DFT results

## CaNi3Ge2 [P6/mmm]
r2SCAN results
states at the Fermi level per eV per atom of its element (Ca 3d): 0.44
states at the Fermi level per eV per atom of its element (Ni 3d): 0.72
states at the Fermi level per eV per atom of its element (Ge 4s): 0.053
states at the Fermi level per eV per atom of its element (Ge 4p): 0.41

## BiRb2Sn [Pbcm]
r2SCAN+rVV10 results
states at the Fermi level per eV per atom of its element (Sn 5s): 0.046
states at the Fermi level per eV per atom of its element (Sn 5p): 0.42
states at the Fermi level per eV per atom of its element (Bi 6s): 0.007
states at the Fermi level per eV per atom of its element (Bi 6p): 0.15

## GeTeSe [C2/m]
r2SCAN+rVV10 results
states at the Fermi level per eV per atom of its element (Ge 4s): 0.24
states at the Fermi level per eV per atom of its element (Ge 4p): 0.12
states at the Fermi level per eV per atom of its element (Te 5s): 0.025
states at the Fermi level per eV per atom of its element (Te 5p): 0.73
states at the Fermi level per eV per atom of its element (Se 4p): 0.20

## Co4Sb2Sc [P4_2/mnm]
r2SCAN results
states at the Fermi level per eV per atom of its element (Sc 3d): 0.31
states at the Fermi level per eV per atom of its element (Co 3d): 0.68
states at the Fermi level per eV per atom of its element (Sb 5s): 0.011
states at the Fermi level per eV per atom of its element (Sb 5p): 0.14

## Bi2Eu4O [I4/mmm]
r2SCAN+rVV10 results
states at the Fermi level per eV per atom of its element (Eu 5d): 0.040
states at the Fermi level per eV per atom of its element (Eu 4f): 0.068
states at the Fermi level per eV per atom of its element (Bi 6s): 0.003
states at the Fermi level per eV per atom of its element (Bi 6p): 0.017
states at the Fermi level per eV per atom of its element (O 2p): 0.010

## Au3GaLa4 [Pmm2]
r2SCAN results
states at the Fermi level per eV per atom of its element (La 5d): 1.02
states at the Fermi level per eV per atom of its element (La 4f): 0.12
states at the Fermi level per eV per atom of its element (Au 5d): 0.057
states at the Fermi level per eV per atom of its element (Ga 4s): 0.027
states at the Fermi level per eV per atom of its element (Ga 4p): 0.85

## AgAu2Sc2Zn3 [P-4m2]
r2SCAN results
states at the Fermi level per eV per atom of its element (Sc 3d): 1.20
states at the Fermi level per eV per atom of its element (Ag 4d): 0.070
states at the Fermi level per eV per atom of its element (Au 5d): 0.086
states at the Fermi level per eV per atom of its element (Zn 3d): 0.010

## ScCuGe [P63mc]
r2SCAN results
states at the Fermi level per eV per atom of its element (Sc 3d): 0.23
states at the Fermi level per eV per atom of its element (Cu 3d): 0.040
states at the Fermi level per eV per atom of its element (Ge 4s): 0.002
states at the Fermi level per eV per atom of its element (Ge 4p): 0.052